First-principles data

crystal & symmetry & theory & result \\
\hline
TeI2 & I41/amd & HSE06 hybrid DFT & calculated E$_{gap}$ 0.0 eV \\
La3NbS5 & P63/m & r2SCAN+rVV10 & cell volume per atom 26 Å3/atom \\
CuGe$_{3}$ & P-3m1, trigonal & r2SCAN meta-GGA & D$_{calc}$ 5.85 g/cm³; energy above the lowest-energy combination of other phases 27 meV per atom; atomization energy per atom 3.86 eV per atom; electronic DOS g(E$_{F}$) 0.11 per eV per atom \\
BHf$_{2}$ & P-3m1, trigonal & r2SCAN meta-GGA & magnetic moment 0.0 μB per atom \\
Y2Pd2O7 & Fd-3m & r2SCAN meta-GGA & D$_{calc}$ 6.40 g/cm³; energy above the lowest-energy combination of other phases -116 meV per atom; atomization energy per atom 5.44 eV per atom \\
CoMnO$_{5}$Y & P-1, triclinic & r2SCAN+U & ΔE$_{f}$ -2.3 eV per atom \\
CLaTh & P-3m1, trigonal & r2SCAN+rVV10 & vacuum level offset ΔE$_{vac}$ between the two sides of an isolated layer 0.00 eV; calculated bulk-to-monolayer band-gap widening 0.00 eV; isolated-layer net areal moment density m/A 0 μB per nm²; energy of exfoliation 79.9 meV Å⁻² \\
Ba$_{2}$IrNiO$_{6}$ & R-3m, rhombohedral & r2SCAN meta-GGA & ΔE$_{f}$ -1.9 eV per atom \\